Simulation summary

compound & symmetry & system & theory & result \\
\hline
Ba1 P8 & #2 & - & AMSET without the carriers' screening of phonons (r²SCAN's bands fitted to HSE06's, with spin-orbit coupling) & AMSET-calculated hole mobility μh at 900 K 8 cm²/Vs; (S²σ)_max for hole doping (AMSET, T = 900 K) 9.3 μW/(cm K²); thermoelectric power from AMSET for 10¹⁹ holes/cm³ at 900 K 476 uV/K; p-type zT_max at 900 K for an assumed κ_lat 0.70; second-best-axis μp at 900 K computed with AMSET 8 cm²/Vs; polar optical phonon scattering rate of holes in the pure crystal at 900 K 175.0 per ps \\
antiperovskite Ce₃AlN & - & (1 0 0) surface plane & r²SCAN & surface energy 0.96 J m⁻² \\
Fe1 Zn1 & #123 & - & r²SCAN & maximum atomic magnetic moment μ_max 2.73 Bohr magnetons; μ_0M_s 1.18 T; magnitude of the spin polarisation P at the Fermi energy 39 %; energy of the lowest non-ferromagnetic order relative to the ferromagnetic state 49 meV per magnetic atom \\
Ga2 Si1 Te1 & #122 & temperature: 300, mass of: Te, mass: 32.1 & Boltzmann equation in r²SCAN, with Te's mass set to 32.1 & wave-like tunneling fraction of the lattice thermal conductivity at 300 K from the Boltzmann transport equation in r2SCAN with the mass of one element altered 1.00 %; four-phonon scattering fraction for heat-carrying modes at 300 K from the Boltzmann transport equation with r2SCAN and an altered atomic mass for one element 12.0 %; Λ50 at 300 K (phonon BTE, r2SCAN, mass of one element changed) 281.7 nm; BTE-calculated LTC along the a axis at 300 K using r2SCAN with one element assigned a different mass 16.84 W/(m K); b-axis lattice thermal conductivity at 300 K (BTE, r2SCAN) with the atomic mass of one element changed 16.84 W/(m K); κph ∥ c (300 K, phonon BTE, DFT-r2SCAN, modified mass for one element) 16.64 W/(m K) \\
Ba3 O7 Zr2 & #139 & temperature: 300 & HSE & lattice thermal conductivity along the c axis at 300 K (BTE, HSE06) 1.87 W/(m K) \\
Ge1 S5 Sc5 & #12 & - & r²SCAN & theoretical density 3.48 g/cm^3; E_hull (compound itself excluded from the hull) 5 meV atom⁻¹; atomization energy per atom 5.49 eV atom⁻¹; DOS at the Fermi level 0.21 per eV per atom \\
GaAlP2 & P-4m2 & - & B3LYP & magnetic moment per atom 0.00 μ_B/atom \\
Ca1 O4 Rh2 & #62 & - & r²SCAN+rVV10, averaged at 300 K & average hole effective mass 7.46 m₀ \\